{"compound": "m-ZrO₂ (001) slab in vacuum (P21/c, 6 cation layers)", "system": "bare 2×1 supercell of 54 Å² with 1 Mg substituting for Zr and 1 O vacancy, dopants in cation layer 2 from the surface", "method": "r²SCAN+rVV10", "remark": "not checked against measurements", "average ECN of Mg": 4.8, "mean Mg bond distance [Å]": 2.009, "mean QTAIM charge of Mg [e]": 1.68, "separation of the closest Mg–V_O pair [Å]": 2.97, "average bond vector change in regions remote from the dopants [Å]": 0.03}